Computed values

| Compound | Space group | Case | Method | Remark | Result |
|---|---|---|---|---|---|
| amorphous In-Ga-Zn-O (In:Ga:Zn = 2:3:1) | - | H atom (neighbours In at 1.79 Å (which has 5 O), Ga at 1.83 Å (4 O); nearest O at 2.33 and 2.38 Å) at interstitial H (charge -1; as H on metal; nearest metals In at 1.8 Å, Ga at 1.8 Å, Zn at 2.8 Å, Ga at 3.0 Å and In at 3.1 Å) | LAK on r2SCAN geometries | such values missed their lab check, which had only other elements; a learned potential made the glass; usually not the lowest form at this charge | ²H NMR quadrupolar coupling parameter C_Q 0.077 MHz; quadrupolar asymmetry parameter ηQ 0.15 |
| loss of I⁻ from gaseous CFI₃⁻ to give CFI₂ | - | - | ωB97M-V//ωB97X-D3(BJ) | not checked against measurements | fragmentation energy at 0 K 0.74 eV |
| Al₃O₃N (amorphous) | - | one He atom, at one cell's lowest site, centred 2.24 Å from the nearest atom of the undisturbed glass, closest contact He to O 2.32 Å | r2SCAN on r2SCAN+rVV10 geometries | not checked against measurements; a learned potential made the glass | E_sol (vs. free gas, < 0 if bound) 0.39 eV |
| gaseous RuHCl3 | - | name: trichlorohydridoruthenium | ωB97M-V//ωB97X-D3(BJ) | a ground state's spin is unsure | spin degeneracy of the electronic ground state 1 |
| a-Ga₂O₃ | - | Ga atom (bonded to 4 O at 1.87 to 1.91 Å), defect-free, quenched sample 4 | r2SCAN with semicore states | such values missed their lab check; a learned potential made the glass | ⁷¹Ga quadrupole coupling constant (C_Q) -19.9 MHz |
| alpha-quartz silicon(IV) oxide | - | fluorine–carbon complex (F_O–C_Si), charge 0, C1 symmetry, atom: the defect's C, with 3 O as neighbours | r²SCAN | - | largest eigenvalue of the on-site force-constant matrix (all other atoms held fixed) 46.5 eV/Å²; second-largest eigenvalue of the single-atom Hessian (all other atoms frozen) 41.3 eV/Å²; smallest eigenvalue of the on-site force-constant matrix with all other atoms held fixed 24.6 eV/Å² |
| zircon-type hafnium(IV) silicate | - | hydrogen at an interstitial site (Hᵢ), net spin 1 μB at charge 0 and 0 μB at charge -1 | HSE06 | one charge is never the lowest (negative U); such values missed their lab check | reorganization energy in charge state 0, from the optimized geometry of charge state -1 1.98 eV; reorganization energy in charge state -1, from the optimized geometry of charge state 0 2.53 eV |
| platinum | Fm-3m, cubic | Ru_Pt at the (111) intrinsic stacking fault | RPBE on r2SCAN geometries | not checked against measurements; this method finds another magnetic state | segregation energy at the site closest to the fault plane (negative = bound) 0.017 eV; E_seg at the most stable site near the fault, negative for binding -0.027 eV |
| Si(100)(2×1) with two F atoms per dimer (one on each Si) | - | etch step (*Si)2(*SiF)SiF + ClF(g) → (*Si)(*SiF)SiF2 + *SiCl (ClF breaking the Si-Si back bond), 1.18 nm² cell | HSE06-D3(BJ)//r2SCAN+rVV10 with a ωB97M-V cluster correction | r2SCAN+rVV10 missed its lab check on barriers; a lower path may exist | forward barrier from the adsorbed state 0.98 eV; TS energy relative to isolated reactants 0.73 eV; reverse barrier height 4.71 eV; overall energy barrier (largest rise from any state to a later one) 0.98 eV |
| gaseous CHCCHCCF2 | - | - | PBE0-D3(BJ) | - | dipole moment μ 1.75 D; HOMO level -7.79 eV; computed HOMO–LUMO separation 5.91 eV; zero-point energy, E_ZPE 134.6 kJ mol⁻¹; standard absolute entropy, 298 K 342 J/(mol K) |
| amorphous InGaZnO₄ quenched at 270 K/ps | - | Zn atom (bonded to 4 O; 3.61 Å from the defect) at an O vacancy holding one H (charge -1; as H on metal; the missing O was bonded to 1 In and 3 Zn; nearest metals In at 1.6 Å, In at 1.8 Å, Zn at 2.0 Å, Zn at 3.6 Å and In at 3.9 Å) | r²SCAN | such values missed their lab check; a learned potential made the glass; metals trap two of the electrons, and in HSE06 such forms are almost never as stable as charge +1; includes a lasting rearrangement of the glass | ⁶⁷Zn quadrupolar coupling constant C_Q 41.7 MHz; quadrupolar asymmetry parameter ηQ 0.31 |
| wurtzite AlN | P63mc | Al on N's site, charge +1, spin 3/2, about C3v symmetry, nucleus: Al with 4 Al at 2.37 to 2.39 Å, part of the defect and with the most spin | PBEsol on HSE06 geometries | the isotropic part lacks core polarization | isotropic hyperfine parameter a for ²⁷Al 88.2 MHz; b(²⁷Al) = (A∥ − A_iso)/2 -1.01 MHz |
| Ti(NH₃)Br₂(ad) → Ti(HBr)(NH₂)Br(ad) on TiN(100) (N/Ti-terminated) | - | - | optB88-vdW//rev-vdW-DF2 | the same calculation in rev-vdW-DF2 missed its lab check | forward barrier Ea,fwd, referenced to the adsorbed reactant 1.70 eV |
| bare W(110) | - | inhibitor layer of hexanethiol (bound by HexSH → C6H13S* + ½ H2), 1.48 nm² cell | RPBE//r2SCAN+rVV10 | r2SCAN+rVV10 missed its lab check on layers' densities and losses | reaction energy per newly adsorbed molecule as the surface density rises from 0 to 0.7 molecules/nm² -1.42 eV; reaction energy per newly adsorbed molecule as the surface density rises from 0.7 to 1.3 molecules/nm² -1.51 eV; reaction energy per newly adsorbed molecule as the surface density rises from 1.3 to 2 molecules/nm² -1.08 eV; reaction energy per newly adsorbed molecule as the surface density rises from 2 to 2.7 molecules/nm² -1.16 eV; reaction energy per newly adsorbed molecule as the surface density rises from 2.7 to 3.4 molecules/nm² -1.74 eV; reaction energy per newly adsorbed molecule as the surface density rises from 3.4 to 4 molecules/nm² -1.11 eV |
| amorphous In-Ga-Zn-O (In:Ga:Zn = 5:1:3) | - | O atom (bonded to 3 In and 1 Zn; 3.71 Å from the defect) at interstitial H (charge -1; as H on metal; nearest metals In at 1.8 Å, Zn at 1.9 Å, In at 2.3 Å, Ga at 2.5 Å and Zn at 3.4 Å) | r²SCAN | not checked against measurements; a learned potential made the glass; usually not the lowest form at this charge; without the cell's charged background, about 0.2 eV higher per unit of positive charge; with the core hole its sign may differ | initial-state O 1s core-level binding energy shift relative to the O average in the defect-free film 0.12 eV; change in the atom's initial-state O 1s binding energy on introducing the defect 0.04 eV |
| the reaction 11/2 AlH3(N(CH3)3)(g) + TaF5(g) → Al3Ta(s) + 5/2 AlHF2(g) + 11/2 N(CH3)3(g) + 7 H2(g) | - | - | rev-vdW-DF2 | this method missed its lab check, putting depositions too far uphill | electronic reaction energy ΔEr -1.35 eV; free energy of reaction, ΔGr, at 200 °C and a partial pressure of 1 bar for each gas -6.77 eV; free energy of reaction, ΔGr, at 300 °C and a partial pressure of 1 bar for each gas -7.81 eV; free energy of reaction, ΔGr, at 400 °C and a partial pressure of 1 bar for each gas -8.86 eV |
| B- and P-doped silica glass with B:P:Si = 3:2:14 (simulated as Si₂₈B₆P₄O₇₅) | - | reaction Si-O + H2O → Si-OH + H-O of one molecule with one Si-O bond, at the bond with the lowest transition state found | PBE0-D3(BJ) on r2SCAN+rVV10 geometries | barely checked against measurements; the glass is a bond-switching model; probably about 0.2 eV too low, to judge by coupled cluster on molecules; the molecule may have easier ways to react | ETS − E(lowest state of the molecule beside the bond) 1.33 eV |
| the aqueous conversion of [Ga(C6H6O7)(H2O)4]⁺ (octahedral, singlet, ligand bound by 1 alcohol O and 1 carboxyl O, protonated at carboxyl O ×2) to [Ga(C6H6O7)(H2O)3]⁺ (octahedral, singlet, ligand bound by 1 alcohol OH and 2 carboxyl O, protonated at carboxyl O and coordinated alcohol O) | - | balanced by liquid water; ligand, in any protonation state: citrate | PBE0-D3(BJ)/SMD//B3LYP-D4 with no outer waters | not checked against measurements | standard-state Gibbs free energy change (25 °C) 0.1 kJ mol⁻¹ |
| bare Cu(100) | - | O atom (in ClMoO2; bonded to Mo, and to Cu of the surface) of reacted MoO2Cl2 (split into ClMoO2 (on Cu) and Cl (on Cu)), coverage 0.99 per nm² | r2SCAN+rVV10 | other products may be lower | interatomic distance between bonded O and Mo atoms 1.74 Å; r(O_ads–Cu_surf) 2.00 Å; Δz above the uppermost heavy atom of the adsorbate-free surface 2.1 Å |
| gas-phase dissociation WCl5(NCMe)⁺ → WCl4(NCMe) + Cl⁺ | - | NCMe: acetonitrile | ωB97M-V//ωB97X-D3(BJ) | not checked against measurements; far from the other functionals | fragmentation energy at 0 K 7.41 eV |
| am-Al₂O₃ with a surface OH concentration of 7.2 per nm² | - | O atom (bonded to C, and to Al of the surface) of intact adsorbed HCHO, coverage 0.90 per nm² | r2SCAN ΔSCF on r2SCAN+rVV10 geometries | one small patch, and a learned potential made the glass; the surface is metastable, as it has a lower form; at best metastable, as a reacted form is lower; less sure, as electrons probably drifted into a level that the hole pulls down | O 1s core-level binding energy (CLBE, from the surface's pre-adsorption vacuum level, aligned to one measured peak) 539.37 eV; XPS chemical shift of O 1s from the substrate component 3.34 eV; relaxation contribution to the O 1s chemical shift with respect to the substrate peak 0.40 eV |
| interstitial H in amorphous Ga-Zn oxide (Ga:Zn = 1:2) | - | 156-atom sample no. 1, Fermi level at the conduction band minimum, against ½H2 | HSE06 | a learned potential made the glass; not checked against measurements | site-minimum formation energy, charge +1 -0.41 eV; E_form at the most stable site (q = -1, hydride only for q = -1) 0.12 eV; lowest formation energy over all sites for a hydroxyl next to two trapped electrons at charge -1 0.12 eV |
| Mo_2/ML-MoSe₂ (ML = monolayer) | - | - | r2SCAN+rVV10 | this method missed its lab check; reactions weren't searched for, so a lower one may exist | ΔE (surface-bond-breaking vs lowest-energy intact configuration) -2.80 eV |
| F⁻-induced Si–N bond scission in SiF₃-N(SiH₃)₂ (a cluster representing silicon nitride) in water | - | 3 further explicit waters, etchant at 1 mol/L, associative path | ωB97M-V/C-PCM//B3LYP-D4 | this method missed its lab check; ωB97M-V's Si-N barriers are far below those from measured etch rates | free energy of activation ΔG_act (25 °C, max. rise from reactants or any prior minimum) 60.2 kJ mol⁻¹; lg(k/s⁻¹) per bond from Eyring theory at 25 °C and c(etchant) = 1 mol/L 2.3 |